Boltzmann equation in r2SCAN, with Se's mass set to 16 gives ThLa2Se5 (Pnma, no. 62) (temperature: 300, mass of: Se, mass: 16.0) an average lattice thermal conductivity at 300 K (BTE, r2SCAN) with the atomic mass of one element changed of 2.70 W/(m K), a lattice thermal conductivity along the most conductive direction at 300 K (BTE, r2SCAN, atomic mass of one element changed) of 3.03 W/(m K), a κ_lat along the lowest-conductivity axis (T = 300 K, BTE, r²SCAN, mass of one atomic species changed) of 2.28 W/(m K), a ratio of maximum to minimum directional lattice thermal conductivity at 300 K from the Boltzmann transport equation with r2SCAN and an altered atomic mass for one element of 1.33, a κ_lat (avg., isotopically pure, 300 K, r2SCAN-BTE, mass of one element modified) of 2.71 W/(m K) and an average frequency-normalised phonon broadening at 300 K from Boltzmann transport in r2SCAN with a modified mass for one element of 2.33 %.

r²SCAN predicts that NiThGe3 (P2/m, no. 10) has a calculated band gap of 0.00 eV.